Crystal & Symmetry & System & Functional & Work function φ [eV] \\
\hline
MgIn2As2 & - & (10-10) film, about 10 Å thick (on the ordered crystal's own axes) & BEEF-vdW & 4.98 \\
tetragonal Ca2Mg3La & #123 & (110) surface plane, 11.0 Å thin film & DFT-LDA & 3.15 \\